orthorhombic TlCNS(010) slab (space group Pbcm, #57), 10.0 Å film by GGA-PBEsol → E_surf 0.15 J/m²